crystal  system  method  remark  result
clean (110) facet of W  reaction Ru(PhEt)(Et-chd) → Ru(PhEt)* + Et-chd* (Ru(PhEt)(Et-chd) = (1-ethyl-1,4-cyclohexadiene)(ethylbenzene)ruthenium), surface cell area 1.13 nm², p = 10 Pa  transition-state theory on optB88-vdW//r2SCAN+rVV10  r2SCAN+rVV10 missed its lab check on sticking probabilities; crowded by its periodic images; from a constrained structure, not a true saddle; the adsorbed molecule has a nearly broken bond; with estimated vibrations  log10(r_net / s⁻¹) per site at 150 °C, competing reactions neglected 4.2; log10(r_net / s⁻¹) per site at 250 °C, competing reactions neglected 4.1; log10(r_net / s⁻¹) per site at 350 °C, competing reactions neglected 4.1; log10(r_net / s⁻¹) per site at 450 °C, competing reactions neglected 4.0
clean (111) facet of Cu  reaction Hf(NMe2)4 → C8H23HfN4* + H* (by C-H scission; Hf(NMe2)4 = tetrakis(dimethylamido)hafnium) at a full inhibitor layer of trichloro(propyl)silane (bound by Si(nPr)Cl3 → SiC3H7Cl2* + Cl*; 2.0 per nm²), surface cell area 1.48 nm², p = 10 Pa  transition-state theory on rev-vdW-DF2//r2SCAN+rVV10  not checked against measurements; an unconfirmed saddle; assumes that the H is carried off; the inhibitors move aside, over an unknown barrier; with estimated vibrations  log10(r_net / s⁻¹) per site at 150 °C, competing reactions neglected -3.3; log10(r_net / s⁻¹) per site at 250 °C, competing reactions neglected -3.7; log10(r_net / s⁻¹) per site at 350 °C, competing reactions neglected -3.9
amorphous Si3N4 with 4.3 NH2 and 4.3 NH per nm²  reaction N-H* + HfCp2Cl2 → N-Hf(C5H5)2Cl* + HCl (HfCp2Cl2 = dichlorobis(cyclopentadienyl)hafnium), 1.16 nm² cell, gas at 10 Pa  transition-state theory on rev-vdW-DF2//r2SCAN+rVV10  this method missed its lab check on sticking probabilities; its edge-sharing tetrahedra may be unusually reactive; one patch of a glass that a learned potential made; the adsorbed and transition states count from slightly different forms of the surface; the adsorbed by-product has given its proton to another atom; the slab has a lower form  log10(r_net / s⁻¹) per site at 150 °C, competing reactions neglected -3.9; log10(r_net / s⁻¹) per site at 250 °C, competing reactions neglected -3.3; log10(r_net / s⁻¹) per site at 350 °C, competing reactions neglected -3.0; log10(r_net / s⁻¹) per site at 450 °C, competing reactions neglected -2.9
non-crystalline Al2O3 with 7.2 surface OH groups per square nanometer  reaction Hf(OiPr)4 → Hf(OiPr)3* + OiPr* (Hf(OiPr)4 = tetraisopropoxohafnium), surface cell area 2.22 nm², p = 10 Pa  transition-state theory on ωB97M-V//r2SCAN+rVV10  r2SCAN+rVV10 missed its lab check on sticking probabilities; a higher saddle may lie on the way; an unconfirmed saddle; includes a surface proton's move; one patch of a glass that a learned potential made; other bonds change too; the product can fall back, so it assumes a further step that takes 1 s; the saddle may be that of another motion; the slab has a lower form; with estimated vibrations  log10(r_net / s⁻¹) per site at 150 °C, competing reactions neglected 2.6; log10(r_net / s⁻¹) per site at 250 °C, competing reactions neglected 2.1; log10(r_net / s⁻¹) per site at 350 °C, competing reactions neglected 1.8; log10(r_net / s⁻¹) per site at 450 °C, competing reactions neglected 1.5
bare Ru(0001)  reaction Hf(OtBu)4 → Hf(OtBu)3* + OtBu* (Hf(OtBu)4 = tetrakis(tert-butoxo)hafnium) at a full inhibitor layer of acetic acid (bound by AcOH → C2H3O2* + ½ H2; 7.6 per nm²), less one molecule per cell,, 1.57 nm² cell, gas at 10 Pa  transition-state theory on rev-vdW-DF2//r2SCAN+rVV10  not checked against measurements; from a constrained structure, not a true saddle; the final products' energy is unknown; with estimated vibrations  log10(r_net / s⁻¹) per site at 150 °C, competing reactions neglected -44.7; log10(r_net / s⁻¹) per site at 250 °C, competing reactions neglected -37.2; log10(r_net / s⁻¹) per site at 350 °C, competing reactions neglected -32.1
SiOCH model surface of methylated a-SiO2 (2.8 Si-CH3/nm², 1.4 OH/nm²)  reaction OH* + Si(nBu)(OH)3 → C4H11O3Si* + H2O (Si(nBu)(OH)3 = butyltrihydroxysilane), surface cell area 1.45 nm², p = 10 Pa  transition-state theory on HSE06-D3(BJ)//r2SCAN+rVV10  r2SCAN+rVV10 missed its lab check on sticking probabilities; one patch of a glass that a learned potential made; the slab may have a lower form; with estimated vibrations  log10(r_net / s⁻¹) per site at 150 °C, competing reactions neglected -6.9; log10(r_net / s⁻¹) per site at 250 °C, competing reactions neglected -6.2; log10(r_net / s⁻¹) per site at 350 °C, competing reactions neglected -5.7; log10(r_net / s⁻¹) per site at 450 °C, competing reactions neglected -5.3
bare Mo(110)  reaction MoO2Cl2 → MoO2Cl* + Cl* at a full inhibitor layer of trimethoxy(propyl)silane (bound by Si(nPr)(OMe)3 → SiC5H13O2* + CH2O* + ½ H2; 2.0 per nm²), 1.54 nm² cell, gas at 10 Pa  transition-state theory on rev-vdW-DF2//r2SCAN+rVV10  not checked against measurements; from a constrained structure, not a true saddle; the adsorbed precursor is ionized, so this holds only at about one per cell; the inhibitors move aside, over an unknown barrier; the product can fall back, so it assumes a further step that takes 1 s; the top may be a constrained point on the way into the layer; with estimated vibrations  log10(r_net / s⁻¹) per site at 250 °C, competing reactions neglected 1.3; log10(r_net / s⁻¹) per site at 400 °C, competing reactions neglected 0.9; log10(r_net / s⁻¹) per site at 550 °C, competing reactions neglected -0.9
non-crystalline HfO2 with 6.7 surface OH groups per square nanometer  reaction O-H* + Zr(NMe2)4 → O-Zr(NMe2)3* + HNMe2 (Zr(NMe2)4 = tetrakis(dimethylamido)zirconium), surface cell area 1.19 nm², p = 10 Pa  transition-state theory on r2SCAN+rVV10  this method missed its lab check on sticking probabilities; an upper limit; no saddle was found; one patch of a glass that a learned potential made; with estimated vibrations  log10(r_net / s⁻¹) per site at 150 °C, competing reactions neglected 4.2; log10(r_net / s⁻¹) per site at 250 °C, competing reactions neglected 4.1; log10(r_net / s⁻¹) per site at 350 °C, competing reactions neglected 4.1; log10(r_net / s⁻¹) per site at 450 °C, competing reactions neglected 4.1
amorphous Ta2O5 with 4.7 OH per nm²  reaction C2H3O2* + H2 → AcOH + H* at a full inhibitor layer of acetic acid (bound by AcOH + OH* → C2H3O2* + H2O; 3.9 per nm²), 1.27 nm² cell, gas at 10 Pa  transition-state theory on r2SCAN+rVV10  this method missed its lab check on layers' densities and losses; one patch of a glass that a learned potential made; the loss may only thin the layer; the reference surface relaxed to a lower form; the slab has a lower form  log10(r_net / s⁻¹) per site at 150 °C, competing reactions neglected -16.5; log10(r_net / s⁻¹) per site at 250 °C, competing reactions neglected -12.0; log10(r_net / s⁻¹) per site at 350 °C, competing reactions neglected -9.0; log10(r_net / s⁻¹) per site at 450 °C, competing reactions neglected -6.8
pristine TiN(100)  reaction CH3S* → CH3* + S* at a full inhibitor layer of methanethiol (bound by MeSH → CH3S* + ½ H2; 6.2 per nm²), surface cell area 1.78 nm²  transition-state theory on optB88-vdW//r2SCAN+rVV10  r2SCAN+rVV10 missed its lab check on layers' densities and losses; the product can fall back, so it assumes a further step that takes 1 s; the products may lie far above their lowest places  log10(r_net / s⁻¹) per site at 150 °C, competing reactions neglected -12.2; log10(r_net / s⁻¹) per site at 250 °C, competing reactions neglected -9.9; log10(r_net / s⁻¹) per site at 350 °C, competing reactions neglected -8.3; log10(r_net / s⁻¹) per site at 450 °C, competing reactions neglected -7.1
clean (0001) facet of Co  reaction MoCl5 → MoCl4* + Cl* at a full inhibitor layer of (dimethylamino)trimethylsilane (bound by SiMe3(NMe2) → SiC5H14N* + ½ H2; 2.0 per nm²), surface cell area 1.47 nm², p = 10 Pa  transition-state theory on r2SCAN+rVV10  not checked against measurements; an unconfirmed saddle; the inhibitors move aside, over an unknown barrier; the product can fall back, so it assumes a further step that takes 1 s; with estimated vibrations  log10(r_net / s⁻¹) per site at 250 °C, competing reactions neglected -3.3; log10(r_net / s⁻¹) per site at 400 °C, competing reactions neglected -2.6; log10(r_net / s⁻¹) per site at 550 °C, competing reactions neglected -2.1
Cu2O(100) surface bearing 5.6 bridging OH groups per nm², representing the native oxide of copper  reaction Hf(NEtMe)4 → Hf(NEtMe)3* + NEtMe* (with further changes of bonds; Hf(NEtMe)4 = tetrakis(ethylmethylamido)hafnium), surface cell area 1.43 nm², p = 10 Pa  transition-state theory on rev-vdW-DF2//r2SCAN+rVV10  this method missed its lab check on sticking probabilities; a higher saddle may lie on the way; an unconfirmed saddle; from a constrained structure, not a true saddle; other bonds change too; the product can fall back, so it assumes a further step that takes 1 s; with estimated vibrations  log10(r_net / s⁻¹) per site at 150 °C, competing reactions neglected 1.2; log10(r_net / s⁻¹) per site at 250 °C, competing reactions neglected -0.1; log10(r_net / s⁻¹) per site at 350 °C, competing reactions neglected -1.9; log10(r_net / s⁻¹) per site at 450 °C, competing reactions neglected -4.0
non-crystalline InGaZnO4 with 6.9 surface OH groups per square nanometer  reaction Ru(tmm)(CO)3 → Ru(tmm)(CO)2* + CO (Ru(tmm)(CO)3 = tricarbonyl(trimethylenemethane)ruthenium) at a full inhibitor layer of butanethiol (bound by BuSH + OH* → C4H9S* + H2O; 5.2 per nm²), less one molecule per cell,, surface cell area 1.16 nm², p = 10 Pa  transition-state theory on rev-vdW-DF2//r2SCAN+rVV10  not checked against measurements; a higher saddle may lie on the way; no saddle was found; one patch of a glass that a learned potential made; the products lie above the transition state; the slab has a lower form; with estimated vibrations  log10(r_net / s⁻¹) per site at 150 °C, competing reactions neglected -30.2; log10(r_net / s⁻¹) per site at 250 °C, competing reactions neglected -24.5; log10(r_net / s⁻¹) per site at 350 °C, competing reactions neglected -20.6
Si(100) (2×1) reconstructed surface with every dimer atom capped by one H  reaction Si-H* + Ru(EtCp)2 → Si-Ru(EtCp)* + EtCpH (Ru(EtCp)2 = bis(ethylcyclopentadienyl)ruthenium) at a full inhibitor layer of butylphosphonic acid (bound by BuPO3H2 + H* → PC4H10O3* + H2; 5.1 per nm²), less one molecule per cell,, surface cell area 1.18 nm², p = 10 Pa  transition-state theory on rev-vdW-DF2//r2SCAN+rVV10  not checked against measurements; a structure isn't fully relaxed; a surface atom is drawn up, over an unknown barrier; from a constrained structure, not a true saddle; its electronic state is in doubt; other bonds change too; the final products' energy is unknown; with estimated vibrations  log10(r_net / s⁻¹) per site at 150 °C, competing reactions neglected -72.0; log10(r_net / s⁻¹) per site at 250 °C, competing reactions neglected -58.9; log10(r_net / s⁻¹) per site at 350 °C, competing reactions neglected -49.9